First-principles data

formula & symmetry & theory & remark & ΔE$_{mix}$ vs. Pm$\bar{3}$m YAl and Pm$\bar{3}$m NiAl [meV/atom] \\
\hline
Y3NiAl4 & Im-3m & PBEsol & doubtful: the cell and its end members may not have kept one structure & 305.4 \\
YNi3Al4 & Im-3m & BEEF-vdW & doubtful: the cell and its end members may not have kept one structure & 511.8 \\
YNiAl2 & P4/mmm & HSE12s & doubtful: it includes the strain energy of another functional's geometry & 303.9 \\